Computed values

Boltzmann equation in PET-MAD, on a structure that the potential relaxed and DFT didn't predicts that InVO4 (space group No. 63) (temperature: 300) has a Tr(κL)/3 at 300 K (BTE, ML interatomic potential) of 12.10 W/m·K, a lattice contribution to the thermal conductivity at 300 K, maximum over all directions (Boltzmann transport, machine-learnt potential) of 15.23 W/m·K, a LTC in the most thermally resistive direction at 300 K from the phonon Boltzmann equation with MLIP force constants of 9.95 W/m·K, a lattice thermal conductivity anisotropy ratio κ_max/κ_min at 300 K (BTE, machine-learned potential) of 1.53, an isotropic average of κl at 300 K in the absence of isotopic disorder (MLFF-based Boltzmann transport calculation) of 12.12 W/m·K and an average phonon linewidth-to-frequency ratio at 300 K from the Boltzmann transport equation with a machine-learned interatomic potential of 1.6 %.